compound  space group  functional  plasma frequency [eV]  root-mean-square Fermi velocity [×10⁵ m/s]  electrical resistivity times electron MFP [×10⁻¹⁶ Ω m²]  minimum unscreened plasma frequency [eV]  largest principal plasma frequency [eV]  ρ × λ (best axis) [×10⁻¹⁶ Ω m²]
Sn2InCa2  P4/mbm  DFT-r2SCAN  3.88  6.09  21.8  3.06  4.23  20.2
AlNi4Mn3  I4/mmm  DFT-r2SCAN  5.89  6.19  10.2  5.57  6.48  7.06
YMg2Au4Zn  R-3m  DFT-r2SCAN  5.83  7.92  12.1  5.45  6.01  11.6
InAu4Sb  Cm  DFT-r2SCAN  5.62  10.2  17.0  3.07  6.54  12.8